* wurtzite aluminium nitride, Na on the Al site, M_tot = 2 μ_B at q = 0, M_tot = 1 μ_B at q = -1, metastable state at q = -1: HSE06 (remark: such values missed their lab check) E(q = 0, R_eq of q = -1) − E(q = 0, R_eq of q = 0) 0.61 eV, mean number of phonons emitted (Huang–Rhys factor) on relaxing in charge state 0 from the charge -1 geometry 9.4, accepting-mode phonon energy ħΩ for charge state 0, along the 0/-1 configuration coordinate 54 meV, E(q = -1, R_eq of q = 0) − E(q = -1, R_eq of q = -1) 0.67 eV, mean number of phonons emitted (Huang–Rhys factor) on relaxing in charge state -1 from the charge 0 geometry 9.6, accepting-mode phonon energy ħΩ for charge state -1, along the 0/-1 configuration coordinate 59 meV